monoclinic Sn5Pt2Ca5 (C2/m, monoclinic) / r²SCAN / interband ε_2 averaged over 800–2500 nm: 27
tetragonal ZnLaGeF (P4/nmm, tetragonal) / r²SCAN / interband ε_2 averaged over 800–2500 nm: 5.1
orthorhombic Ni2Hf3Si3 (Cmcm, orthorhombic) / r²SCAN / interband ε_2 averaged over 800–2500 nm: 27
tetragonal Al4Ga3PdCa2 (P-4m2, tetragonal) / r²SCAN / interband ε_2 averaged over 800–2500 nm: 26
tetragonal AlIr2ZrSr (I-4m2, tetragonal) / r²SCAN / interband ε_2 averaged over 800–2500 nm: 26
tetragonal GaNb2Ti (P4/mmm, tetragonal) / r²SCAN / interband ε_2 averaged over 800–2500 nm: 47
hexagonal GaNbNi2 (P6_3/mmc, hexagonal) / r²SCAN / interband ε_2 averaged over 800–2500 nm: 23
orthorhombic IrScY (Pnma, orthorhombic) / r²SCAN / interband ε_2 averaged over 800–2500 nm: 30
orthorhombic Al2GaCu2Ba (Cmcm, orthorhombic) / r²SCAN / interband ε_2 averaged over 800–2500 nm: 29
tetragonal In2YSr (P4/mmm, tetragonal) / r²SCAN / interband ε_2 averaged over 800–2500 nm: 22
monoclinic PtBa2Si (P2_1/m, monoclinic) / r²SCAN / interband ε_2 averaged over 800–2500 nm: 16
monoclinic Ga2Au8Cu3 (P2/m, monoclinic) / r²SCAN / interband ε_2 averaged over 800–2500 nm: 44
Sc4SbTeSe2 (P2/m) / r²SCAN / interband ε_2 averaged over 800–2500 nm: 15
orthorhombic SnZnCuHf (Pmmm, orthorhombic) / r²SCAN / interband ε_2 averaged over 800–2500 nm: 19
tetragonal SnAu3Ba2Sb4 (P-4m2, tetragonal) / r²SCAN+rVV10 / interband ε_2 averaged over 800–2500 nm: 20
Y3PtGa3Ge2 (P-62m) / r²SCAN / interband ε_2 averaged over 800–2500 nm: 19
orthorhombic Al4RhCa (Pmma, orthorhombic) / r²SCAN / interband ε_2 averaged over 800–2500 nm: 13
TaNbSi2Sb2 (P4mm) / r²SCAN / interband ε_2 averaged over 800–2500 nm: 14
tetragonal Pt6MnMo (P4/mmm, tetragonal) / r²SCAN / interband ε_2 averaged over 800–2500 nm: 56
Y3NiGe3 (C2/m) / r²SCAN / interband ε_2 averaged over 800–2500 nm: 28
tetragonal Ru4NbSc3 (I4/mmm, tetragonal) / r²SCAN / interband ε_2 averaged over 800–2500 nm: 16
orthorhombic Pd5RhHf2 (Pbam, orthorhombic) / r²SCAN / interband ε_2 averaged over 800–2500 nm: 7.5
orthorhombic GaHf2Ge3 (Amm2, orthorhombic) / r²SCAN / interband ε_2 averaged over 800–2500 nm: 29
hexagonal RhNi3Ti3 (P6_3/m, hexagonal) / r²SCAN / interband ε_2 averaged over 800–2500 nm: 38
tetragonal Sn2AlMgSr (I-4m2, tetragonal) / r²SCAN / interband ε_2 averaged over 800–2500 nm: 16
Y3Pd2PtIn3 (P-62m) / r²SCAN / interband ε_2 averaged over 800–2500 nm: 26
tetragonal Al4AgSr2Si3 (P-4m2, tetragonal) / r²SCAN / interband ε_2 averaged over 800–2500 nm: 27
tetragonal BiSc2N (P4/nmm, tetragonal) / r²SCAN / interband ε_2 averaged over 800–2500 nm: 18
tetragonal Au2AgTe4 (I4_1/a, tetragonal) / r²SCAN+rVV10 / interband ε_2 averaged over 800–2500 nm: 24
tetragonal AlMgBaSi2 (I-4m2, tetragonal) / r²SCAN / interband ε_2 averaged over 800–2500 nm: 17
Ca3Rh4Sb4 (Immm) / r²SCAN / interband ε_2 averaged over 800–2500 nm: 23
orthorhombic WZrSi (Pnma, orthorhombic) / r²SCAN / interband ε_2 averaged over 800–2500 nm: 36